Q: What does r2SCAN meta-GGA give for Li2V2SeTe3 (space group P3m1) (at 4 gigapascals)?
A: The c33 is 111.5 GPa, the c44 is 44.43 GPa, the polycrystalline Poisson's ratio ν (Hill average) is 0.241, the longitudinal wave velocity of the polycrystalline aggregate is 4.599 km s⁻¹, the transverse elastic wave velocity in the polycrystal is 2.688 km s⁻¹ and the Debye temperature (elastic) is 330.9 K.